Computed values

orthorhombic tantalum(V) nitride, Pdᵢ
functional: HSE06
distance between Pd and its nearest neighbor N in the +2 charge state: 2.09 Å
distance between Pd and its nearest neighbor N in the +1 charge state: 2.13 Å
distance between Pd and its nearest neighbor N in the 0 charge state: 2.12 Å

ScAl₇N₈ in No. 8, Pd_Sc, alloy with ordered site occupancies
functional: DD-RSH-CAM
distance between Pd and its nearest neighbor N in the +3 charge state: 1.90 Å
off-centre displacement of the Pd atom at charge +3: 0.03 Å
distance between Pd and its nearest neighbor N in the +2 charge state: 1.93 Å
off-centre displacement of the Pd atom at charge +2: 0.05 Å
distance between Pd and its nearest neighbor N in the +1 charge state: 1.98 Å
off-centre displacement of the Pd atom at charge +1: 0.01 Å

zinc-blende boron nitride, Pd_B
functional: HSE06
distance between Pd and its nearest neighbor N in the +2 charge state: 1.85 Å
off-centre displacement of the Pd atom at charge +2: 0.06 Å
distance between Pd and its nearest neighbor N in the +1 charge state: 1.85 Å
off-centre displacement of the Pd atom at charge +1: 0.02 Å
distance between Pd and its nearest neighbor N in the 0 charge state: 1.89 Å
off-centre displacement of the Pd atom at charge 0: 0.01 Å